We ran ωB97M-V/SMD//B3LYP-D4 with no outer waters on aqueous [FeF2(OH)(H2O)]⁻ (distorted tetrahedral, quintet) and found that its HOMO eigenvalue is -7.690 eV, its LUMO level (possibly a diffuse orbital) is 0.725 eV, its continuum-model energy of solvation is -332.1 kJ mol⁻¹ and its dipole moment μ about the centre of mass is 8.32 D. When [Sr(C2O4)(H2O)6] dissolved in water (square antiprismatic, singlet, ligand bound by 2 carboxyl O; ligand, in any protonation state: oxalate) is calculated with ωB97M-V/SMD//B3LYP-D4 with no outer waters, the HOMO eigenvalue is -9.310 eV, the LUMO level (possibly a diffuse orbital) is 0.394 eV, the continuum-model energy of solvation is -424.2 kJ mol⁻¹ and the dipole moment is 33.46 D. When [Ir(H2O)6]³⁺ in aqueous solution (octahedral, S = 0) is calculated with ωB97M-V/SMD//B3LYP-D4 with no outer waters, the HOMO eigenvalue is -10.728 eV, the LUMO level (possibly a diffuse orbital) is 0.213 eV, the continuum-model energy of solvation is -2016.6 kJ mol⁻¹ and the dipole moment μ about the centre of mass is 6.64 D. When [SbOF(OH)4]²⁻(aq) (octahedral, S = 0) is calculated with ωB97M-V/SMD//B3LYP-D4 with no outer waters, the HOMO eigenvalue is -9.430 eV, the LUMO level (possibly a diffuse orbital) is 0.558 eV, the continuum-model energy of solvation is -937.2 kJ mol⁻¹ and the dipole moment μ about the centre of mass is 2.67 D. When [Si(C6H6O7)(OH)2(H2O)] dissolved in water (trigonal bipyramidal, singlet, ligand bound by 1 alcohol O and 1 carboxyl O, protonated at carboxyl O ×2; ligand, in any protonation state: citrate) is calculated with ωB97M-V/SMD//B3LYP-D4 with no outer waters, the HOMO eigenvalue is -10.431 eV, the LUMO level (possibly a diffuse orbital) is 0.610 eV, the continuum-model energy of solvation is -162.2 kJ mol⁻¹ and the dipole moment is 9.96 D. When [VO(O2)(H2O)4]+ (solvent: water) (distorted pentagonal bipyramidal, singlet, ligand bound by 2 O; ligand, in any protonation state: peroxide) is calculated with ωB97M-V/SMD//B3LYP-D4 with no outer waters, the HOMO eigenvalue is -9.729 eV, the LUMO level (possibly a diffuse orbital) is -0.310 eV, the continuum-model energy of solvation is -409.8 kJ mol⁻¹ and the dipole moment μ about the centre of mass is 15.01 D. We ran ωB97M-V/SMD//B3LYP-D4 with no outer waters on aqueous [Zn(C6H4O2)(OH)(H2O)]⁻ (distorted tetrahedral, singlet, ligand bound by 2 phenolic O; ligand, in any protonation state: catecholate) and found that its HOMO eigenvalue is -7.110 eV, its LUMO level (possibly a diffuse orbital) is 0.658 eV, its continuum-model energy of solvation is -296.7 kJ mol⁻¹ and its dipole moment μ about the centre of mass is 5.23 D. We ran ωB97M-V/SMD//B3LYP-D4 with no outer waters on aqueous [Ce(C5H7O2)(H2O)7]²⁺ (tricapped trigonal prismatic, doublet, ligand bound by 2 carbonyl O; ligand, in any protonation state: acetylacetonate) and found that its HOMO eigenvalue is -8.784 eV, its LUMO level (possibly a diffuse orbital) is 0.272 eV, its continuum-model energy of solvation is -821.4 kJ mol⁻¹ and its dipole moment μ about the centre of mass is 8.72 D. When [Fe(OH)3(H2O)3] dissolved in water (distorted octahedral, sextet) is calculated with ωB97M-V/SMD//B3LYP-D4 with no outer waters, the HOMO eigenvalue is -10.058 eV, the LUMO level (possibly a diffuse orbital) is 0.019 eV, the continuum-model energy of solvation is -260.9 kJ mol⁻¹ and the dipole moment is 18.65 D. When aqueous [B(HO2)(OH)3]⁻ (tetrahedral, singlet, ligand bound by 1 O, protonated at O; ligand, in any protonation state: peroxide) is calculated with ωB97M-V/SMD//B3LYP-D4 with no outer waters, the HOMO eigenvalue is -9.760 eV, the LUMO level (possibly a diffuse orbital) is 0.831 eV, the continuum-model energy of solvation is -309.8 kJ mol⁻¹ and the dipole moment μ about the centre of mass is 3.28 D. We ran ωB97M-V/SMD//B3LYP-D4 with no outer waters on [Ni(NO2)(H2O)4]+ (solvent: water) (distorted octahedral, triplet, ligand bound by 2 O; ligand, in any protonation state: nitrite) and found that its HOMO eigenvalue is -10.102 eV, its LUMO level (possibly a diffuse orbital) is 0.530 eV, its continuum-model energy of solvation is -352.3 kJ mol⁻¹ and its dipole moment μ about the centre of mass is 11.40 D. We ran ωB97M-V/SMD//B3LYP-D4 with no outer waters on [Al(NH2OH)(H2O)5]³⁺ in aqueous solution (octahedral, singlet, ligand bound by 1 O on N, protonated at amine N; ligand, in any protonation state: hydroxylamine) and found that its HOMO eigenvalue is -11.540 eV, its LUMO level (possibly a diffuse orbital) is 0.208 eV, its continuum-model energy of solvation is -1889.5 kJ mol⁻¹ and its dipole moment μ about the centre of mass is 2.62 D.